[r2SCAN] LiGdYbS3 (space group C2/m): energy of formation = -2.16 eV per atom
[r2SCAN] Ca2YPt3 (space group Cmmm): electrons per atom (filled shells, Y 4d) = 2.1, band centre from the Fermi level (filled shells, Y 4d) = -3.19 eV, electrons per atom (filled shells, Pt 5d) = 9.3, band centre from the Fermi level (filled shells, Pt 5d) = -3.04 eV
[r2SCAN] BaCaPdAu (space group R3m): interband ε2 (3 eV) = 7.3, interband ε2 (5 eV) = 3.9
[r2SCAN] Pd3GeSe (space group Pmc21): field gradient Vzz (Ge) = 11.3 ×10²¹ V/m², field gradient's asymmetry (Ge) = 0.13, quadrupole coupling size (Ge) = 53.3 MHz, highest NQR line (Ge) = 8.88 MHz, field gradient Vzz (Se) = -8.61 ×10²¹ V/m², field gradient's asymmetry (Se) = 0.83
[r2SCAN] FeRhPd (space group I4mm): plasma frequency = 5.90 eV, rms Fermi velocity = 5.76 ×10⁵ m/s, resistivity times mean free path = 9.23 ×10⁻¹⁶ Ω m², lowest plasma frequency = 4.88 eV, highest plasma frequency = 6.35 eV, resistivity times mean free path along best axis = 7.60 ×10⁻¹⁶ Ω m²
[HSE06] PbFeCr2F8 (space group P-1): calculated least direct gap = 3.19 eV, calculated band gap with spin-orbit coupling = 2.64 eV
[r2SCAN] CoNiRh4 (space group C2/m): net moment = 0.00 μB per atom
[r²SCAN+rVV10] Rb3Tl2US6 (space group C2/m): sizes of spin moments (with spin-orbit coupling, U) = 0.41 μB, net spin moment (with spin-orbit coupling) = 0.90 μB per formula unit
[r2SCAN] Fe4Ir2AlSi (space group P-4m2), 193Ir Mössbauer parameters: isomer shift against Ir metal (Ir) = 0.43 mm/s
[r2SCAN] IrSi2 (space group Cmce): absorption of a small sphere in water (400 to 700 nm) = 17 μm²/μm³, absorption of a small sphere in water (700 to 1350 nm) = 8.0 μm²/μm³
[r2SCAN] K3OsO4(OH)2 (space group P21/m): net moment = 0.08 μB per atom
[r²SCAN+rVV10] Cs2Ag2Ni(SCN)6·2H2O (space group P21/c): mean Bader charge (H) = 0.62 e, mean Bader charge (S) = 0.17 e
[r²SCAN+rVV10] Hg2SeS (space group P-4m2): permittivity at 633 nm (ε1) = 9.1, permittivity at 633 nm (ε2) = 4.5
[r2SCAN] Ca2AgSn2 (space group C2/m) (remark: metallic, and in good metals electrons carry most of the heat): bulk over shear modulus = 1.65, longitudinal sound speed = 4.11 km/s, transverse sound speed = 2.38 km/s, mean sound speed = 2.64 km/s, Debye temperature = 262 K, minimum lattice thermal conductivity = 0.55 W/(m K)
[r2SCAN] LuScIn (space group P63/mmc): unscreened plasma energy of free electrons = 3.03 eV, least unscreened plasma energy over polarisations = 2.75 eV, lowest plasmon = 13.32 eV, plasmonic quality −ε1/ε2 at 633 nm = 0.19, sunlight absorbed by an opaque piece = 46 %, daylight through a 10 nm film = 31 %
[r²SCAN+rVV10] SrIr (space group R-3m): resistivity times mean free path along worst axis = 238 ×10⁻¹⁶ Ω m²